First-principles data

| formula | space group | functional | formation energy per atom [eV per atom] |
|---|---|---|---|
| orthorhombic MoRe2B4 | Immm, orthorhombic | PET-OMat-S (machine-learned potential) | -0.2 |